DFT results

With DFT-LDA, we obtain for tetragonal CoIrMg2Sn2 (space group P-4m2) (remark: doubtful: it includes the strain energy of another functional's geometry) an alloy formation enthalpy from the P4/nmm parent compounds MgCoSn and MgIrSn of 10.82 meV/atom.